- Ga$_{5}$P$_{2}$As$_{3}$ (No. 119), +1% [100] uniaxial strain: GFN1-xTB (tight binding) atomic volume 23 Å^3/atom
- Mg$_{4}$H$_{7}$F (No. 38), -1.5% [010] uniaxial strain: GGA-PBEsol longest H–neighbour distance in the first coordination sphere 1.967 Å, mean transverse normal strain 0.154 %
- TiNbAlC (No. 164), -0.75% isotropic strain within the (0001) plane: GGA-PBEsol a-axis lattice constant 3.040 Å, lattice constant c 13.83 Å, crystal density 5.391 g/cm^3, mean nearest-neighbour (NN) spacing 2.308 Å, minimum first-shell distance around Ti 2.093 Å, longest Ti–neighbour distance in the first coordination sphere 2.093 Å
- Ge2ZrNbO6 (Pmm2): GGA-PBEsol softest optical mode frequency at q = 0 (negative if unstable) -158.8 cm⁻¹
- InGaAsSb (No. 25), under biaxial strain of +1.5% in the (001) plane, other dimensions fixed: PET-OMAD-S (machine-learned potential) softest optical mode frequency at q = 0 (negative if unstable) 51.90 cm⁻¹
- Zn$_{4}$Ta$_{2}$O$_{9}$ (No. 165), under biaxial strain of -1.5% in the (0001) plane, other dimensions fixed: r²SCAN m$_{e}$* 0.60 mₑ
- FeMnPtNi (No. 47), +3% isotropic strain within the (001) plane: GGA-PBEsol a-axis lattice constant 3.748 Å, unit-cell edge length b 3.771 Å, lattice constant c 3.566 Å, crystal density 12.01 g/cm^3, mean nearest-neighbour (NN) spacing 2.587 Å, minimum first-shell distance around Ni 2.587 Å
- TiVO4 (R-3m): GGA-PBEsol crystal density 5.074 g/cm^3, mean nearest-neighbour (NN) spacing 2.038 Å, a-axis lattice constant 3.349 Å, lattice constant c 16.45 Å, ⟨d⟩ from the V site to its 8 NNs 2.037 Å
- TiSnO (No. 156): MACE-MPA-0 (machine-learned potential) (remark: doubtful: it relaxed to a cell whose proportions differ from the given one's by over 8%) Hill shear modulus 18.03 GPa, Hill Young's modulus E$_{H}$ 48.67 GPa, elastic stiffness coefficient c$_{11}$ 130.3 GPa, elastic stiffness coefficient c$_{12}$ 75.20 GPa, elastic stiffness coefficient c$_{13}$ 13.48 GPa, elastic stiffness coefficient c$_{33}$ 70.65 GPa
- ZrPtS$_{4}$ (No. 10), -1.6% isotropic strain within the (100) plane: HSE calculated direct band gap 1.594 eV
- Sn$_{2}$CO$_{2}$, atomically thin sheet: WC softest optical mode frequency at q = 0 (negative if unstable) 106.5 cm⁻¹
- siderite (iron carbonate) (No. 167), -1.6% isotropic strain within the (0001) plane: GGA-PBEsol ε$_{zz}$ (z normal to the (0001) plane) 2.003 %
- CuGaSiO4 (C2/m): LAK calculated direct band gap 0.351 eV
- Ho$_{2}$VPO$_{8}$ (No. 119): PBE+U a-axis lattice constant 7.075 Å, lattice constant c 6.184 Å
- CuRuRhNiAl4 (Pmm2), +0.75% shear strain between [100] and [010]: LDA density of states within about 0.2 eV of the Fermi energy 0.462 states/eV per atom
- InAlSb$_{2}$ (No. 8): PBEsol+SOC density of states within about 0.2 eV of the Fermi energy 0.442 states/eV per atom